Calculated properties

Q: What does DFT-r2SCAN give for Mn4SnSe2 (I4/mmm)?
A: The net spin moment is 0.00 Bohr magnetons per atom.

Q: What does DFT-r2SCAN give for Be9AlC5 (R-3m)?
A: The net spin moment is 0.00 Bohr magnetons per atom.

Q: What does DFT-r2SCAN give for SbSI (I-4)?
A: The net spin moment is 0.00 Bohr magnetons per atom.

Task: estimate the DFT-PBE result for As (Im-3m).
Answer: net spin moment 0.00 Bohr magnetons per atom

Task: estimate the DFT-r2SCAN result for MoRuB (P-62m).
Answer: net spin moment 0.13 Bohr magnetons per atom

Task: estimate the r2SCAN+rVV10 result for LiYCdTe3 (R3m).
Answer: net spin moment 0.00 Bohr magnetons per atom

Q: What does r2SCAN+rVV10 give for Li2Ru (Ibam)?
A: The net spin moment is 0.00 Bohr magnetons per atom.

Q: What does DFT-r2SCAN give for Gd2In (P63/mmc)?
A: The net spin moment is 5.11 Bohr magnetons per atom.

Task: estimate the DFT-r2SCAN result for LiAg2RhF6 (R-3).
Answer: net spin moment 0.00 Bohr magnetons per atom

Task: estimate the DFT-r2SCAN result for HfReSi (P-62m).
Answer: net spin moment 0.00 Bohr magnetons per atom

Q: What does HSE06+D3 give for YOF (P-3m1)?
A: The net spin moment is 0.00 Bohr magnetons per atom.

Q: What does DFT-r2SCAN give for LaRh2In2 (P4/nmm)?
A: The net spin moment is 0.00 Bohr magnetons per atom.